formula	case	functional	remark	quadrupole coupling C_Q of ¹⁷O [MHz]
amorphous InGaZnO4	O atom (bonded to 1 In, 1 Ga and 1 Zn; 3.25 Å from the defect) at an O vacancy (charge +2; the missing O was bonded to 1 In, 1 Ga and 2 Zn; nearest metals Ga at 2.0 Å, Zn at 2.1 Å, Zn at 2.2 Å, In at 2.4 Å and Ga at 3.5 Å)	LAK on r2SCAN geometries	such values missed their lab check; a learned potential made the glass	3.75